Computed values

formula	space group	system	functional	formation enthalpy [eV]
hexagonal BaGeSi₃O₉	#188	neutral oxygen vacancy (V_{O}), O-rich	r2SCAN meta-GGA	5.59
rhombohedral Bi₃ScO₆	#148	neutral scandium vacancy (V_{Sc}), Sc-rich	r2SCAN meta-GGA	10.04
rhombohedral ZrTi₂N₂	#166	neutral nitrogen vacancy (V_{N}), N-rich	r2SCAN meta-GGA	4.09
cubic HoTl	#221	neutral thallium vacancy (V_{Tl}), Tl-rich	r2SCAN meta-GGA	1.13
hexagonal V₁₂Al₃C₈	#193	neutral aluminum vacancy (Vac_{Al}), Al-rich	r2SCAN meta-GGA	2.91
ZrTi2O	Cmmm	neutral O vacancy, O-rich	r2SCAN meta-GGA	6.40
Ba2SrTeO6	R-3	neutral O vacancy, O-rich	r2SCAN meta-GGA	3.98
ferropseudobrookite (FeTi₂O₅)	-	neutral oxygen vacancy (V_{O}), O-rich	r²SCAN+U	5.68
InGa2AlO6	C2/c	neutral O vacancy, O-rich	r2SCAN meta-GGA	4.40
orthorhombic RbEr₂Cu₃Se₅	#63	neutral copper vacancy (V_{Cu}), Cu-rich	r2SCAN meta-GGA	0.10
monoclinic Y₄Pt₃Si	#6	neutral yttrium vacancy (V_{Y}), Y-rich	r2SCAN meta-GGA	3.54
rhombohedral Bi₆WO₁₂	#148	neutral oxygen vacancy (V_{O}), O-rich	r2SCAN meta-GGA	3.21
orthorhombic AlTi₂O₅	#63	neutral oxygen vacancy (V_{O}), O-rich	r2SCAN meta-GGA	6.01
K2AuI	P21/m	neutral I vacancy, I-rich	r²SCAN+rVV10	3.41
monoclinic Pb₂Mg(BO₃)₂	#12	neutral oxygen vacancy (V_{O}), O-rich	r2SCAN meta-GGA	5.44
orthorhombic Y₃GaO₆	#36	neutral oxygen vacancy (V_{O}), O-rich	r2SCAN meta-GGA	5.09
orthorhombic CaTi₄N₆	#63	neutral nitrogen vacancy (V_{N}), N-rich	r2SCAN meta-GGA	0.09
Nb4Fe4Si7	I4/mmm	neutral Fe vacancy, Fe-rich	r2SCAN meta-GGA	1.31
cubic BiIrSe	#198	neutral selenium vacancy (V_{Se}), Se-rich	r2SCAN meta-GGA	3.56
ErPt2Si2	P4/nmm	neutral Pt vacancy, Pt-rich	r2SCAN meta-GGA	1.80
triclinic In₃AsSe₆	#2	neutral indium vacancy (V_{In}), In-rich	r2SCAN meta-GGA	2.59
perovskite PbRuO₃	#62	neutral oxygen vacancy (V_{O}), O-rich	r2SCAN meta-GGA	3.50
orthorhombic NbIrGe	#62	neutral niobium vacancy (V_{Nb}), Nb-rich	r2SCAN meta-GGA	2.42
MgIn2S4	Fd-3m	neutral S vacancy, S-rich	r²SCAN+rVV10	3.31